crystal & space group & case & functional & theoretical band gap [eV] \\
\hline
Sr2AuP & R3m & on the lattice of Ba2AuP & evGW0@r2SCAN & 1.51 \\